Within transition-state theory on rev-vdW-DF2//r2SCAN+rVV10, the reaction O-SiH(NMe2)2* + H2O → O-SiH(NMe2)(OH)* + HNMe2 (co-reactant's ligand exchange; following O-H* + SiH(NMe2)3 → O-SiH(NMe2)2* + HNMe2; the grafted Si is bonded to one O of the surface) on α-Al₂O₃(0001) hydroxylated to 15.3 bridging OH/nm² (in-plane supercell area of 1.37 nm²) (remark: r2SCAN+rVV10 missed its lab check on barriers; a higher saddle may lie on the way) is found to have a log10 of the rate of crossing the barrier in s⁻¹ (from the gas at 1 Torr, per free site, 100 °C) of -14.3, a log10 of the rate of crossing the barrier in s⁻¹ (from the gas at 1 Torr, per free site, 200 °C) of -10.9, a log10 of the rate of crossing the barrier in s⁻¹ (from the gas at 1 Torr, per free site, 300 °C) of -8.7, a log10 of the rate of crossing the barrier in s⁻¹ (from the gas at 1 Torr, per free site, 400 °C) of -7.1, a log10 of the rate constant of crossing the barrier in s⁻¹ (from the adsorbed state, 100 °C) of -12.2 and a log10 of the rate constant of crossing the barrier in s⁻¹ (from the adsorbed state, 200 °C) of -7.1.
The ligand transfer F* + TiBr4 → Br* + TiFBr3, which hands Br to a top La atom (originally bonded to 9 F) on LaF₃ surface with (0001) orientation (surface area of 1.33 nm² per cell) was studied in transition-state theory on rev-vdW-DF2//r2SCAN+rVV10 (remark: r2SCAN+rVV10 missed its lab check on barriers; a higher saddle may lie on the way; other bonds change too; the products lie above the transition state; the saddle may be that of another motion), where its log10 of the rate of crossing the barrier in s⁻¹ (from the gas at 1 Torr, per free site, 350 °C) equals 3.7, its log10 of the rate constant of crossing the barrier in s⁻¹ (from the adsorbed state, 150 °C) equals 7.8, its log10 of the rate constant of crossing the barrier in s⁻¹ (from the adsorbed state, 250 °C) equals 8.7 and its log10 of the rate constant of crossing the barrier in s⁻¹ (from the adsorbed state, 350 °C) equals 9.3.
The reaction O-H* + BH3 → O-BH2* + H2 (first ligand exchange) on α-cristobalite SiO₂(101) with a single-silanol density of 4.9 nm⁻² (in-plane supercell area of 1.63 nm²) was studied in transition-state theory on HSE06-D3(BJ)//r2SCAN+rVV10 with a ωB97M-V cluster correction (remark: r2SCAN+rVV10 missed its lab check on barriers), where its log10 of the rate of crossing the barrier in s⁻¹ (from the gas at 1 Torr, per free site, 100 °C) equals -1.8, its log10 of the rate of crossing the barrier in s⁻¹ (from the gas at 1 Torr, per free site, 200 °C) equals -1.2, its log10 of the rate of crossing the barrier in s⁻¹ (from the gas at 1 Torr, per free site, 300 °C) equals -0.9, its log10 of the rate of crossing the barrier in s⁻¹ (from the gas at 1 Torr, per free site, 400 °C) equals -0.6, its log10 of the rate constant of crossing the barrier in s⁻¹ (from the adsorbed state, 100 °C) equals -1.1 and its log10 of the rate constant of crossing the barrier in s⁻¹ (from the adsorbed state, 200 °C) equals 1.6.
The etch step (*GeCl)(*Si)2SiCl + HCl(g) → (*GeCl)(*Si)SiCl2 + *SiH (HCl breaking the Si-Si back bond) on Si₀.₅Ge₀.₅(100)-(2×1):Cl (one Cl per dimer atom) (initial d(Si–Cl) = 2.05 Å, d(Si–Si) = 2.34 and 2.36 Å, d(Si–Ge) = 2.47 Å at the reacting Si, 2.36 Å bond cleaved, 1.22 nm² supercell) was studied in transition-state theory on rev-vdW-DF2//r2SCAN+rVV10 (remark: r2SCAN+rVV10 missed its lab check on barriers; one random arrangement of the alloy), where its log10 of the rate of crossing the barrier in s⁻¹ (from the gas at 1 Torr, per free site, 25 °C) equals -19.0, its log10 of the rate of crossing the barrier in s⁻¹ (from the gas at 1 Torr, per free site, 250 °C) equals -9.6, its log10 of the rate of crossing the barrier in s⁻¹ (from the gas at 1 Torr, per free site, 600 °C) equals -4.5 and its log10 of the rate constant of crossing the barrier in s⁻¹ (from the adsorbed state, 25 °C) equals -12.5.